| Crystal | System | Method | Remark | Result |
|---|---|---|---|---|
| In(OH)2(H2O)–PH2 + H2O (aqueous In–P cleavage, InP cluster model) | 1 further explicit water, in pure water, hydrolysis | PBE0-D3(BJ)/SMD//B3LYP-D4 | this method missed its lab check; includes the metal's uptake of water; the metal may hold too few waters | G(TS2) − G(separated reactants) for the In–P bond-breaking step at 25 °C 62.0 kJ/mol |
| reaction of InF2(H2O)–OIn(OH)2(H2O) (model compound for In2O3) with HF and the H3O⁺ ion that cleaves the In–O linkage in water | 3 further explicit waters, etchant at 1 mol/L, its parts already together, a path on which the metal first binds the new group | ωB97M-V/C-PCM//B3LYP-D4 | this method missed its lab check; includes the metal's uptake of water; the metal may hold too few waters; forms with a further bridge, which can be much lower, were left out | G(TS2) − G(separated reactants) for the In–O bond-breaking step at 25 °C -144.3 kJ/mol; ΔG of the product complex vs. separated reactants (25 °C) -159.6 kJ/mol |
| Br2-induced oxidation in water of the In–Sb linkage in an In(OH)2(H2O)–SbH2 cluster representing InSb | 3 further explicit waters, etchant at 1 mol/L, multistep oxidation | LC-ωPBE-D3(BJ)/SMD//B3LYP-D4 | this method missed its lab check; no saddle was found, so a constrained structure stands in for it; in ωB97M-V/SMD it lies below a neighboring minimum, so is no barrier from that side; includes the metal's uptake of water; the metal may hold too few waters | Gibbs energy at 25 °C of the second transition state, where the antimony–oxygen bond forms, referenced to infinitely separated reactants -203.8 kJ/mol |
| Ge(OH)3–OGe(OH)3 + H2O (aqueous Ge–O cleavage, GeO2 cluster model) | 2 further explicit waters, in pure water, associative path | LC-ωPBE-D3(BJ)/SMD//B3LYP-D4 | this method missed its lab check; in ωB97M-V/SMD it lies below a neighboring minimum, so is no barrier from that side | ΔG(TS2, 2 H transfers) vs. separated reactants at 25 °C 59.3 kJ/mol; free-energy change from the separated reactants to the third transition state at 25 °C (breaking of the Ge-O bond and transfer of 2 H) 60.9 kJ/mol |
| HF-induced Si–Si bond scission in the silicon model cluster Si(SiH3)(OH)2–SiH3 in the aqueous phase | 6 further explicit waters, etchant at 1 mol/L, associative path | ωB97M-V/SMD//B3LYP-D4 | this method missed its lab check; no saddle was found, so a constrained structure stands in for it | free energy of the Si–Si cleavage transition state TS2 at 25 °C relative to the reactants at infinite separation 62.9 kJ/mol |
| Ga(OH)2(H2O)–AsH2 + H2O (aqueous Ga–As cleavage, GaAs cluster model) | no further explicit waters, etchant at 1 mol/L, hydrolysis | ωB97M-V/C-PCM//B3LYP-D4 | this method missed its lab check; includes the metal's uptake of water; the metal may hold too few waters | G(TS2) − G(separated reactants) for the Ga–As bond-breaking step at 25 °C 37.5 kJ/mol |
| Si-O bond-breaking step in wet etching of a silylated oxide or low-k film by aqueous HF2⁻ (cluster model Si(CH2Cl)(CH3)2-OSiH3) | 3 further explicit waters, etchant at 1 mol/L, associative path | ωB97M-V/C-PCM//B3LYP-D4 | this method missed its lab check; in ωB97M-V/SMD it lies below a neighboring minimum, so is no barrier from that side | Gibbs energy of the Si–O cleavage/H-transfer transition state TS2 at 25 °C relative to the reactants at infinite separation 75.1 kJ/mol |
| H2O2-mediated Hf–O bond scission in the HfO2 model cluster Hf(OH)3-OHf(OH)3 in water without cleavage of the etchant's O–O bond | 3 further explicit waters, etchant at 1 mol/L, a path on which the metal first binds the new group | LC-ωPBE-D3(BJ)/SMD//B3LYP-D4 | this method missed its lab check; in ωB97M-V/SMD it lies below a neighboring minimum, so is no barrier from that side; includes the metal's uptake of water; the metal may hold too few waters; forms with a further bridge, which can be much lower, were left out | relative free energy of the second transition structure (H transfer) at 25 °C, with the sum of the isolated reactants set to zero -104.6 kJ/mol; Gibbs free energy of TS3 (H transfer) relative to the separated reactants at 25 °C -119.8 kJ/mol |
| Si(OSiH3)2(OH)–OH + H2O (aqueous Si–O cleavage, SiO2 cluster model) | 3 further explicit waters, in pure water, associative path | ωB97M-V/C-PCM//B3LYP-D4 | this method missed its lab check; in ωB97M-V/SMD it lies below a neighboring minimum, so is no barrier from that side | ΔG(TS2, 2 H transfers) vs. separated reactants at 25 °C 96.6 kJ/mol; Gibbs free energy of TS3 (H transfer) relative to the separated reactants at 25 °C 85.6 kJ/mol; Gibbs free energy of the fourth transition state (Si-O bond cleavage) relative to the separated reactants at 25 °C 51.1 kJ/mol |
| bond-breaking attack by aqueous HF, with H3O⁺ present, on the Sn–O bond of the Sn-silicate model cluster SnF3–OSi(OH)3 | 3 further explicit waters, etchant at 1 mol/L, its parts already together, a path on which the metal first binds the new group | PBE0-D3(BJ)/SMD//B3LYP-D4 | this method missed its lab check; in ωB97M-V/SMD it lies below a neighboring minimum, so is no barrier from that side; includes the metal's uptake of water; the metal may hold too few waters; forms with a further bridge, which can be much lower, were left out | relative free energy of the second transition structure (H transfer) at 25 °C, with the sum of the isolated reactants set to zero -90.1 kJ/mol |
| F⁻(aq) with NH4⁺(aq) cleaving the Si-Si bond of SiHF-Si on an edge of a ten-atom silicon cluster capped with H modelling a (100) surface | 3 further explicit waters, etchant at 1 mol/L, its parts already together, associative path | ωB97M-V/C-PCM//B3LYP-D4 | this method missed its lab check; no saddle was found, so a constrained structure stands in for it; in ωB97M-V/SMD it lies below a neighboring minimum, so is no barrier from that side | free energy of the Si–Si cleavage transition state TS2 at 25 °C relative to the reactants at infinite separation 49.3 kJ/mol |
| cleavage of the Ga–N bond by HCl in water for the GaCl2(H2O)-NH2 cluster model of GaN | 3 further explicit waters, etchant at 1 mol/L, its parts already together, a path on which the metal first binds the new group | LC-ωPBE-D3(BJ)/SMD//B3LYP-D4 | this method missed its lab check; includes the metal's uptake of water; the metal may hold too few waters | Gibbs energy of the Ga–N cleavage/H-transfer transition state TS2 at 25 °C relative to the reactants at infinite separation 34.2 kJ/mol |
| the aqueous cleavage of the Ge-Ge bond of GeH(GeH3)2-GeH3 (a cluster model of germanium) by HF2⁻ with NH4⁺ | 3 further explicit waters, etchant at 1 mol/L, its parts already together, direct path with no adduct | LC-ωPBE-D3(BJ)/SMD//B3LYP-D4 | this method missed its lab check; the vibrations don't confirm a saddle | relative free energy of the second transition structure (H transfer) at 25 °C, with the sum of the isolated reactants set to zero 167.6 kJ/mol |
| bond-breaking attack by aqueous HF, with H3O⁺ present, on the Ti–O bond of the Ti-silicate model cluster Ti(OH)3–OSi(OH)3 | 3 further explicit waters, etchant at 1 mol/L, its parts already together, a path on which the metal first binds the new group | ωB97M-V/C-PCM//B3LYP-D4 | this method missed its lab check; a structure keeps a stray imaginary mode; includes the metal's uptake of water; the metal may hold too few waters; forms with a further bridge, which can be much lower, were left out | relative free energy of the second transition structure (H transfer) at 25 °C, with the sum of the isolated reactants set to zero -48.6 kJ/mol |
| oxidation by aqueous H2O2 plus HCl of the Si-Si back bond of Si(OH)2-Si on an edge of an H-capped Si10 cluster ((100) model) | 3 further explicit waters, etchant at 1 mol/L, its parts already together, multistep oxidation | r2SCAN-D4/SMD//B3LYP-D4 | this method missed its lab check; in ωB97M-V/SMD it lies below a neighboring minimum, so is no barrier from that side | relative free energy of the second transition structure (H transfer) at 25 °C, with the sum of the isolated reactants set to zero 49.2 kJ/mol |
| the aqueous cleavage of the Ga-N bond of Ga(OH)2(H2O)-NHGa(OH)2(H2O) (a cluster model of GaN) by HF with H3O⁺ | 3 further explicit waters, etchant at 1 mol/L, its parts already together, a path on which the metal first binds the new group | ωB97M-V/C-PCM//B3LYP-D4 | this method missed its lab check; no saddle was found, so a constrained structure stands in for it; includes the metal's uptake of water; the metal may hold too few waters; forms with a further bridge, which can be much lower, were left out | G(TS2) − G(separated reactants) for the Ga–N bond-breaking step at 25 °C -21.0 kJ/mol |
| aqueous-phase reaction Si(CH2OH)(OH)2-OSiH3 + HF + H3O⁺ breaking the Si-O bond (cluster model of a low-k film or silane monolayer) | 3 further explicit waters, etchant at 1 mol/L, its parts already together, associative path | r2SCAN-D4/SMD//B3LYP-D4 | this method missed its lab check; in ωB97M-V/SMD it lies below a neighboring minimum, so is no barrier from that side | relative free energy of the second transition structure (H transfer) at 25 °C, with the sum of the isolated reactants set to zero 31.3 kJ/mol; Gibbs energy ΔG of the Si–O bond-breaking transition state TS3 at 25 °C referenced to infinitely separated reactants 25.3 kJ/mol |
| Si–N bond cleavage in the silicon nitride cluster model Si(NHSiH3)2(NH2)-NHSiH3 by F⁻ with NH4⁺ in aqueous solution | 3 further explicit waters, etchant at 1 mol/L, its parts already together, associative path | r2SCAN-D4/SMD//B3LYP-D4 | this method missed its lab check; in ωB97M-V/SMD it lies below a neighboring minimum, so is no barrier from that side | relative free energy of the second transition structure (H transfer) at 25 °C, with the sum of the isolated reactants set to zero 18.3 kJ/mol |
| H3O⁺-assisted B–O bond scission by aqueous H3PO4 in the B(OH)2–OSi(OH)3 cluster model of borosilicate glass | 3 further explicit waters, etchant at 1 mol/L, its parts already together, associative path | LC-ωPBE-D3(BJ)/SMD//B3LYP-D4 | this method missed its lab check; in ωB97M-V/SMD it lies below a neighboring minimum, so is no barrier from that side | relative free energy of the second transition structure (H transfer) at 25 °C, with the sum of the isolated reactants set to zero 55.5 kJ/mol; Gibbs energy ΔG of the B–O bond-breaking transition state TS3 at 25 °C referenced to infinitely separated reactants 60.5 kJ/mol |
| cleavage of the Sn–O bond by H3PO4 in water for the Sn(OH)3-OSn(OH)3 cluster model of SnO2 | 4 further explicit waters, etchant at 1 mol/L, a path on which the metal first binds the new group | PBE0-D3(BJ)/SMD//B3LYP-D4 | this method missed its lab check; no saddle was found, so a constrained structure stands in for it; includes the metal's uptake of water; the metal may hold too few waters; forms with a further bridge, which can be much lower, were left out | G(TS2) − G(separated reactants) for the Sn–O bond-breaking step at 25 °C -70.1 kJ/mol |
| SiF3–OSiH3 + H2O (aqueous Si–O cleavage, SiO2 cluster model) | 4 further explicit waters, in pure water, associative path | ωB97M-V/SMD//B3LYP-D4 | this method missed its lab check; in ωB97M-V/SMD it lies below a neighboring minimum, so is no barrier from that side | relative free energy of the second transition structure (H transfer) at 25 °C, with the sum of the isolated reactants set to zero 10.3 kJ/mol |
| H2O2-mediated Sn–O bond scission in the SnO2 model cluster Sn(OH)3-OSn(OH)3 in water without cleavage of the etchant's O–O bond | 3 further explicit waters, etchant at 1 mol/L, a path on which the metal first binds the new group | LC-ωPBE-D3(BJ)/SMD//B3LYP-D4 | this method missed its lab check; in ωB97M-V/SMD it lies below a neighboring minimum, so is no barrier from that side; includes the metal's uptake of water; the metal may hold too few waters; forms with a further bridge, which can be much lower, were left out | relative free energy of the second transition structure (H transfer) at 25 °C, with the sum of the isolated reactants set to zero -74.2 kJ/mol |
| Ge-Ge bond oxidation of Ge(OH)3-GeH3 (germanium cluster model) by H2O2 with NH3 in aqueous solution | 3 further explicit waters, etchant at 1 mol/L, its parts already together, multistep oxidation | ωB97M-V/C-PCM//B3LYP-D4 | this method missed its lab check; probably too high, as this functional overestimates saddles with a long O-O bond | G(TS2) − G(separated reactants) at 25 °C (TS2: Ge–O formation, Ge–Ge and O–O cleavage, 2 H transfers) 100.9 kJ/mol |
| the aqueous cleavage of the Si-N bond of SiF3-NHSiH3 (a cluster model of silicon nitride) by F⁻ | 2 further explicit waters, etchant at 1 mol/L, associative path | r2SCAN-D4/SMD//B3LYP-D4 | this method missed its lab check; in ωB97M-V/SMD it lies below a neighboring minimum, so is no barrier from that side | Gibbs energy at 25 °C of the second transition state, where the silicon–oxygen bond forms, referenced to infinitely separated reactants -12.7 kJ/mol |